Calculated properties

RPA+ on HSE06's orbitals gives the gallium–vacancy pair moving on the aluminum sublattice in θ-Al2O3 (triply negative) (remark: r2SCAN's value in the smaller cell, where this and the later corrections are taken, differs from the larger cell's by 0.20 eV; this method missed its lab check) an Em along [0 1 0] of 2.60 eV.
RPA+ on r2SCAN's orbitals predicts that palladium interstitial migration in 3C-SiC (singly positive, unpaired electrons: 1) (remark: The program warned of lost_moment; this method missed its lab check) has a migration energy for three-dimensional diffusion of 1.54 eV.